First-principles data

Within PBEsol, a Pb atom occupying an Au lattice site in KAuTe (No. 194) (Pb doping level: 12.5%) (remark: doubtful: the moment doesn't fit the electron count, so bands are partly filled on this k-mesh) is found to have a net spin magnetic moment per cell of 0.556 μ_B and a highest spin moment of any atom of 0.134 μ_B.

The (010) face of V₁₁Cr (No. 65) (film 12.5 angstroms in thickness) was studied in PBEsol, where its workfunction equals 4.88 eV.

Within vdW-DF-C09, the (110) surface of Ir2ZnGa (P4/mmm) (12.7 Å film) is found to have a workfunction of 5.11 eV.

Within r²SCAN, IrPt11Ag4 (P4/mmm) (middle pair) is found to have a lattice parameter a of 7.939 Å, a unit-cell edge length c of 7.895 Å and a minimum distance between the two iridium atoms of 3.947 Å.

The (100) face of Sc₅In₂Al (No. 139) (film 4.5 angstroms in thickness) was studied in HSE06, where its mean density of states in a window of roughly ±0.2 eV centred on EF equals 0.545 states/eV per atom.

Within r²SCAN, the (110) face of MnNi₂Al₃ (No. 123) (film 4.0 angstroms in thickness) is found to have a magnetization M of 0.61 μB/atom.

Within HSE06, the (110) surface of LaOH (F-43m) (9.9 Å film) is found to have a z_max − z_min of the slab's atomic positions of 8.534 Å and a closest atom–atom distance of 2.298 Å.

Ir₄Pt₂Al₃Co₃ (No. 139) was studied in PBEsol+DMFT, where its long-time d-shell moment in the paramagnet (maximum over sites) equals 1.081 μ_B, its largest unscreened (instantaneous) d-shell local moment equals 1.697 μ_B and its quasiparticle mass enhancement 1/Z equals 1.938.

When KFeSe2 (C2/c) is measured, the ordered moment is 3 μB (for Fe, moment perpendicular to chain). KFeSe₂ (No. 15) was studied in PBEsol, where its highest spin moment of any atom equals 2.693 μ_B.

Within r²SCAN, a neutral Au-on-Nb antisite in Nb2Pt9Au (P4/mmm) (24-atom cell, from the pure elements) is found to have a formation enthalpy of 3.36 eV.

Within MACE-MPA-0 (machine-learned potential), a S atom occupying an O lattice site (next to 2 Bi and 1 In) in InBiO₄ (No. 65) (1 in every 16 substituted) is found to have a ΔE_sub of 2.49 eV.

ZrPdSi (P-62m) was studied in r²SCAN, where its mean atomic volume equals 16.5 Å³/atom.

Within LAK, Mg₃CdIr₄Rh₄Al₄ (No. 215) (remark: doubtful: it includes the strain energy of another functional's geometry) is found to have an excess enthalpy over a mechanical mixture of F4̄3m MgIrRhAl and F4̄3m CdIrRhAl of 5.124 meV/atom.

Within PET-OMat-S (machine-learned potential), the (010) face of Ni₃AgSn₃ (No. 8) (film 8.2 angstroms in thickness) is found to have a surface energy σ of 0.93 J m-2.

Within HSE06, the (010) face of ordered Zr₀.₄Ti₀.₆N (No. 71) (film 4.4 angstroms in thickness) is found to have a workfunction of 2.44 eV.

Within vdW-DF-C09, the (100) face of ordered Hg₀.₅Zn₀.₅Te (No. 33) (film 7.7 angstroms in thickness) is found to have an electron affinity (EA) of 3.90 eV.

CrAu₈ (No. 139) was studied in PBEsol+DMFT, where its long-time d-shell moment in the paramagnet (maximum over sites) equals 4.479 μ_B and its largest unscreened (instantaneous) d-shell local moment equals 4.541 μ_B.

Within r²SCAN+rVV10, a Ni atom occupying an Au lattice site in NbAu₂ (No. 191) (1 in every 18 substituted) is found to have a mean density of states in a window of roughly ±0.4 eV centred on EF of 0.319 states/eV per atom.

Within HSEsol, PdPtCuAl (Fmmm) is found to have a mean density of states in a window of roughly ±0.4 eV centred on EF of 0.190 states/eV per atom, a G_VRH of 73.92 GPa, a Young's modulus E in the Hill approximation of 197.7 GPa, a Γ-point frequency of the computational cell's topmost phonon branch of 348.2 cm-1, an excess enthalpy over a mechanical mixture of Pmmm Pt₂CuAl and Pmmm Pd₂CuAl of -13.44 meV/atom and an isotropic Poisson ratio (VRH) of 0.337.

Fr2TlAlF6 (Fm-3m) was studied in PET-MAD-S 1.6 (machine-learned potential), where its formation energy from the elements equals -3.20 eV per atom.

A Ba atom occupying a K lattice site in RbK₂I₃ (No. 71) (1 in every 10 substituted) was studied in PET-MAD-S 1.6 (machine-learned potential), where its ΔE_sub equals -0.78 eV.

A neutral H-site vacancy (site 1 of 2) in Y₂H₂ClI₃ (No. 156) (32-atom simulation cell) was studied in rVV10, where its net spin magnetic moment per cell equals 1 μ_B and its highest spin moment of any atom equals 0.087 μ_B.

Ti₃Rh₂Cu₂Al (No. 25) was studied in PET-OMAD-S (machine-learned potential), where its mean atomic volume equals 14.2 Å³/atom.

Within HSE06, ZnTa₂O₆ (No. 136) is found to have a lattice parameter a of 4.748 Å, a unit-cell edge length c of 9.197 Å, a mass density of 8.383 g/cc, a mean NN distance of 1.991 Å and a closest atom–atom distance of 1.972 Å.